DFT results

Ti4Pd5Zn [P4/mmm], substitutional nickel impurity at the palladium site (site 3 of 3), 1-in-20 replacement by r2SCAN (remark: doubtful: the cells may be in different spin or electronic states, so their differences needn't come from the stated change) → relative change in mean atomic volume -0.059 %